Crystal  Space group  Method  Energy relative to the Cm structure [meV/atom]
In₂PAs  R3m  PET-OMat-S (machine-learned potential)  2.99